r2SCAN+SOC run on Pt₄SeS₅Te₂ (P1, #1) finished: density of states within about 0.4 eV of the Fermi level = 0.205 states/eV per atom